DFT results

At the HSE06 level, vanadium digermanide (P6_222) shows a calculated bandgap energy of 0.00 eV. At the r2SCAN+SOC level, a niobium dopant on a titanium site in GaZn2Ir4Ti (P4/mmm) (1 of 4 replaced) shows an electronic density of states near the Fermi level (within about 0.4 eV) of 0.182 states/eV per atom. According to SG4, the NiTi2As(010) surface (P2_1/m) (d_slab = 7.1 Å) (remark: doubtful: it includes the strain energy of another functional's geometry) has a surface energy σ of 2.15 J m⁻². At the HSE06 level, B substituting for N in Ti2ZnN (P63/mmc) (1 in 8) shows an electronic density of states near the Fermi level (within about 0.4 eV) of 0.368 states/eV per atom. According to LDA, a (110)-oriented slab of AlGd (thickness ≈ 8 Å, Mg substituted for the outermost Al) has an electronic density of states near the Fermi level (within about 0.2 eV) of 1.357 states/eV per atom, a spin polarisation in the vicinity of the Fermi level of -15.80 % and a max. atomic spin moment ms of 7.033 μ_B. At the SG4 level, the Sn2Pd4YMg(11-20) surface (R-3m) (d_slab = 11.5 Å) shows an electronic density of states near the Fermi level (within about 0.2 eV) of 0.468 states/eV per atom. At the HSE06 level, a neutral hafnium vacancy (7-fold site) in Hf2BN (Cmcm) (32-atom supercell) shows an electronic density of states near the Fermi level (within about 0.4 eV) of 0.229 states/eV per atom. At the r2SCAN level, CuCoO3 (R-3) shows an electronic density of states near the Fermi level (within about 0.4 eV) of 0.790 states/eV per atom.